Simulation summary

Crystal	Case	Theory	Remark	Result
amorphous mixed oxide of indium, gallium and zinc in the atomic proportions 5:1:3	Zn atom (bonded to 4 O; to 5 O without the defect; 2.51 Å from the defect) at an O vacancy (charge 0; the missing O was bonded to 2 In, 1 Ga and 1 Zn; nearest metals Ga at 1.8 Å, In at 2.1 Å, In at 2.1 Å, Zn at 2.5 Å and Ga at 3.5 Å)	LAK on r2SCAN geometries	such values missed their lab check; a learned potential made the glass	⁶⁷Zn NQCC (C_Q) 40.4 MHz
H⁻ + SbHBr⁺ ion-pair channel of gas-phase SbH2Br under electron impact	-	ωB97M-V//ωB97X-D3(BJ)	not checked against measurements	0 K thermochemical limit for the reaction 10.24 eV
aqueous-phase complex formation equilibrium [Al(H2O)6]³⁺ + C7H5O2⁻ ⇄ [Al(C7H5O2)(H2O)5]²⁺ + H2O	ligand, in any protonation state: benzoate	ωB97M-V/SMD//B3LYP-D4 with 12 explicit outer waters	this method missed its lab check; the method's mean absolute error on like measurements is 1.8 log units	log₁₀ K_bind (25 °C) 3.7; ΔG° of reaction at 25 °C -21.0 kJ mol⁻¹
the gas-phase dissociation SnHEt2 → SnEt2 + H	-	ωB97M-V//ωB97X-D3(BJ)	not checked against measurements	bond strength (BDE, 0 K) 2.00 eV
sapphire (aluminum oxide)	Fe atom occupying an Al lattice site, in its lowest form at each charge	r2SCAN	the supercell may bias an open shell's anisotropy; not checked against measurements	minimum principal component of the elastic dipole tensor, charge state +1, Fermi level at the valence band maximum (positive for expansion) -2.5 eV; second-largest principal value of the elastic dipole tensor Pij at q = +1 with the Fermi level at the valence band edge (positive sign for expansion) -1.2 eV; largest principal value of the elastic dipole tensor in charge state +1 with the Fermi level at the VBM (positive for lattice expansion) 6.7 eV
gas-phase EI fragmentation pathway TaF4Cl + e⁻ → TaF3Cl + F⁺ + 2e⁻	-	r2SCAN-D4//ωB97X-D3(BJ)	not checked against measurements	0 K thermochemical limit for the reaction 23.52 eV
amorphous Si2N2O with surface coverages of 1.7 nm⁻² for NH2, 3.4 nm⁻² for OH and 3.4 nm⁻² for NH	reaction N-H* + SiCl4 → N-SiCl3* + HCl, 1.18 nm² cell	HSE06-D3(BJ)//r2SCAN+rVV10	not checked against measurements; its edge-sharing tetrahedra may be unusually reactive; one patch of a glass that a learned potential made; the slab has a lower form	reaction energy from the separated reactants to the separated products -0.23 eV
amorphous In-Zn oxide (In:Zn = 1:3)	Zn atom (bonded to 4 O; 2.66 Å from the defect) at interstitial H (charge +1; as a hydroxyl; nearest metals Zn at 2.3 Å, Zn at 2.3 Å, Zn at 2.5 Å, Zn at 2.5 Å and In at 2.6 Å)	r2SCAN	such values missed their lab check; a learned potential made the glass	⁶⁷Zn NQCC (C_Q) -5.8 MHz; quadrupolar asymmetry 0.87
P-substituted 4H-SiC (P63mc, 2.08% of Si atoms replaced, dopant density 1.0×10²¹ cm⁻³)	periodic array of neutral dopants, site beside 4 C (quasi-cubic), at the undoped r2SCAN lattice, site symmetry 3m, no spin-orbit coupling	r2SCAN	not checked against measurements; another form is close in energy, and other methods may prefer it	Fermi velocity relative to that of the undoped band, corrected for supercell zone folding 0.97; unfolded spectral weight at the Fermi wave vector kF 98 %; P character of the band at the Fermi surface 3.8 %; contribution of the replaced host atom to the band at the Fermi surface before doping 1.2 %
Ga2O3 in the amorphous phase	O atom (bonded to 3 Ga at 1.82 to 1.87 Å), defect-free, quenched sample 2	r2SCAN	such values missed their lab check; a learned potential made the glass	¹⁷O quadrupole coupling C_Q (eQV_zz/h) 5.19 MHz; quadrupolar asymmetry 0.26
lithium–chlorine neutral-atom pair in isolation	lowest electronic state found, head-on collision, by centre-of-mass energy	scalar-relativistic CCSD(T)	not checked against measurements; less sure, as one determinant describes the pair poorly	distance of closest approach at 3000 eV 0.120 Å
surface reaction Ti(NH3)I4_ads → Ti(NH2)I4_ads + H_ads on TiN(100), N/Ti termination	-	rev-vdW-DF2	-	r(N···H) of the scissile bond in the transition structure 1.39 Å; magnitude of the TS imaginary frequency with the slab atoms held fixed 1421 1/cm; q_Bader(ads) at the TS -0.62 e; zero-point vibrational energy correction to the forward reaction barrier -0.16 eV
adsorbate-free Si(001)-(2×1) with one Sb atom immediately below the reaction site	reaction AsH3(g) → AsH2* + H* (dissociative adsorption) at the two atoms of one dimer (bare Si and bare Si), 2.36 nm² cell	rev-vdW-DF2//r2SCAN+rVV10	not checked against measurements; its electronic state is in doubt	adsorption energy of the reactant before it reacts (negative values mean binding) -0.86 eV
formation of Mo(CH3NCH2)(N(CH3)2)3* and H* from Mo(N(CH3)2)4* on the (110) surface of Mo with C preadsorbed at an areal density of 9.1 nm⁻²	1.75 nm² cell	harmonic transition-state theory on optB88-vdW//rev-vdW-DF2	the same calculation in rev-vdW-DF2 missed its lab check on clean surfaces' barriers; the surface itself rearranges; the layer rearranges into a lower form than its reference; the layer has a lower arrangement that the search missed; counts from the reactant's rearranged layer; may include a further rebuilding of the surface	log10 of the reverse rate constant in s⁻¹ at 300 °C, per site at unit coverages -2.5
hydroxylated (0001) surface of hexagonal La2O3 with 10.0 OH groups per nm²	S atom (in C2H5S; bonded to C, and to La of the surface; accepting 4 H bonds from O) of reacted EtSH (split into C2H5S (on La) and H (on O)), coverage 0.83 per nm²	r2SCAN ΔSCF on r2SCAN+rVV10 geometries	not checked against measurements; one of several forms of this termination; the surface is metastable, as it has a lower form; other products may be lower	initial-state part of the S 2p3/2 shift (relative to S bonded to H and C in gaseous EtSH) -2.41 eV
thorium segregated at the Ir(111)∥TiN(001) coincidence interface	substituting on the most compressed Ir site, one solute atom per 1.02 nm², matched at 16:11 surface cells, rotated by 4.3°, TiN strained by 3.6% and 0.3%	r2SCAN	not checked against measurements; an idealized interface, with no sites tried inside the TiN	solute binding energy relative to a substitutional site in bulk Ir, negative if bound -0.67 eV
intermediate in the aqueous cleavage of the Si-N bond of SiH3-NHSiH3 (a cluster model of hydrogen-rich nitride or polysilazane) by acid hydrolysis with H3O⁺	3 further explicit waters, etchant at 1 mol/L, associative path; at this point: adduct	ωB97M-V/SMD//B3LYP-D4	-	Wiberg bond index of the Si–N bond to the leaving group 0.41; IAO partial charge of the central Si 0.94 e; leaving-nitrogen IAO charge -0.94 e; Wiberg bond order of the new Si–O bond 0.42
gaseous Ga2(NiPr2)2H4 in the saturated vapor over solid Ga2(NiPr2)2H4	molecular crystal, space group C2/c, 2 formula units per primitive cell, hypothetical packing copied from the Al analogue	rev-vdW-DF2	this method missed its lab check on differences between like compounds; melting and decomposition are ignored; this method overstates metal-organics' vapor pressures, on average over tenfold; a very soft mode may overstate the entropy and pressure; this functional's sublimation energies depend on the pseudopotentials	mole fraction x at the 1 Torr vapor-pressure temperature 0.56
one K atom on free-standing monolayer 1H-WSe2 with a vacancy of one W and three of its Se neighbours (cut from the upper face)	where it lands from above	r2SCAN+rVV10	this method missed its lab check	signed height from the midplane of the layer, positive above 3.11 Å
bare Al(111)	Zn atom (in C2H5Zn; bonded to C, and to 3 Al of the surface) of reacted ZnEt2 (split into C2H5Zn (on Al) and C2H5 (on Al)), coverage 0.91 per nm²	r2SCAN+rVV10	other products may be lower	length of the Zn–C bond 1.96 Å; shortest Zn–Al bond length to the surface 2.60 Å; longest Zn–Al(surf) bond length 2.65 Å; Δz above the uppermost heavy atom of the adsorbate-free surface 2.1 Å
bare RuAl(110)	surface Ru atom (bonded to H, 6 Al and 4 Ru; 0.1 Å above the adsorbate-free surface's top heavy atom) beside reacted SiH2(NMe2)2 (split into C4H12N2Si (on Al and Ru) and 2 × H (on Ru)), coverage 1.00 per nm²	RPBE ΔSCF on r2SCAN+rVV10 geometries	its lab check passed, but had no case like this; other products may be lower	Ru 3d5/2 core-level shift with respect to the substrate line -0.07 eV
Σ43 (761)[-111] symmetric tilt grain boundary in diamond-cubic Si	-	r2SCAN	may depend on the cell's size	r_min(Si–Si) 2.28 Å
amorphous ZrO2	reaction Zr-O + NH3 → Zr-NH2 + H-O of one molecule with one Zr-O bond, at one 2.05 Å bond picked as typical, with the attacked Zr bonded to 7 O, and the leaving O to 3 Zr at angles of 98° and 140° to the bond	r2SCAN+rVV10	a learned potential made the glass; other bonds change too; the attacked bond doesn't fully break; includes a lasting rearrangement of the glass	ZPE correction to the barrier measured from the separated reactants (free gas and empty glass) -0.01 eV; zero-point energy correction to the reaction energy (relative to the free gas and the empty glass) 0.11 eV
bare Pnma-NiSi(010) (shortest cell edge along b)	surface Ni atom (bonded to 4 Si, and to Mo of the adsorbate; 0.1 Å below the adsorbate-free surface's top heavy atom) beside reacted MoF6 (split into F4Mo (on Ni and Si) and 2 × F (on Si)), coverage 0.89 per nm²	r2SCAN on r2SCAN+rVV10 geometries	the thin slab distorts; the surface is metastable, as it has a lower form; other products may be lower	Q_Bader of Ni (ground state) -0.31 e; final-state partial charge on Ni from Bader analysis, including the charge of the core hole 0.03 e
gaseous W(CF3)F5⁺	doublet, rearranged, cation of: pentafluoro(trifluoromethyl)tungsten	ωB97X-D3(BJ)	-	W–C distance 3.371 Å; minimum internuclear distance r_min(W–F) 1.799 Å
gaseous [AlH3]2	name: aluminium trihydride dimer	B2GP-PLYP-D3(BJ)//ωB97X-D3(BJ)	-	ionisation energy (vertical) 11.03 eV; adiabatic ionization energy 9.63 eV
bare W(110)	(cyclopentadienyl)tris(dimethylamido)hafnium adsorbed on a full inhibitor layer of diethyl sulfide (bound by Et2S → C2H5S* + C2H5*; 2.7 per nm²), less one molecule per cell,, 1.48 nm² cell	rev-vdW-DF2//r2SCAN+rVV10	not checked against measurements; the inhibitors move aside, over an unknown barrier	adsorption energy for molecular (undissociated) adsorption, negative if favourable -0.93 eV
clean (111) surface of copper	surface Cu atom (bonded to H and 9 Cu; level with the adsorbate-free surface's top heavy atom; one of 3 alike) beside reacted HBr (split into Br (on Cu) and H (on Cu)), coverage 1.14 per nm²	r2SCAN ΔSCF on r2SCAN+rVV10 geometries	other products may be lower	Cu 2p3/2 core-electron binding energy (CEBE) from EF on a scale anchored to one measured line 932.70 eV; Cu 2p3/2 core-level shift with respect to the substrate line -0.10 eV; Cu 2p3/2 initial-state shift vs. the substrate line -0.15 eV; final-state component of the Cu 2p3/2 CLS (referenced to the substrate line) 0.05 eV
surface reaction CH3N_ads → CH2N_ads + H_ads on CoAl(110), Al/Co termination	-	rev-vdW-DF2	this method missed its lab check	ETS − EIS, with the adsorbed reactant as initial state 0.37 eV
reaction CH3CH(CH3)NC(CH3)(O)NCH(CH3)CH3* → iPr-amd* + O* on Co(0001)	iPr-amd: N,N'-diisopropylacetamidinate	RPBE//rev-vdW-DF2	-	ETS − EIS, with the adsorbed reactant as initial state 0.09 eV
the gas-phase addition MoOF4 + SiH4 → Mo(SiH3)(OH)F4	-	transition-state theory with Eckart tunneling on r2SCAN-D4//ωB97X-D3(BJ)	not checked against measurements; may be far slower at low pressure	log10 of the high-pressure-limit rate constant (cm³ molecule⁻¹ s⁻¹) at 100 °C -41.8; log10 of the high-pressure-limit rate constant (cm³ molecule⁻¹ s⁻¹) at 200 °C -35.8; log10 of the high-pressure-limit rate constant (cm³ molecule⁻¹ s⁻¹) at 300 °C -31.7; log10 of the high-pressure-limit rate constant (cm³ molecule⁻¹ s⁻¹) at 400 °C -28.8
monoclinic hafnia	La atom occupying a Hf lattice site, charge +1, spin 1, about C1 symmetry, nucleus: Hf with 7 O at 2.00 to 2.31 Å, 2.11 Å from the atom with the most spin	r2SCAN on HSE06 geometries	a lower, rearranged state exists; the isotropic part lacks core polarization	isotropic hyperfine coupling constant of ¹⁷⁷Hf -9.88 MHz; ¹⁷⁷Hf dipolar HFC A_dip (A∥ = A_iso + 2A_dip) -0.55 MHz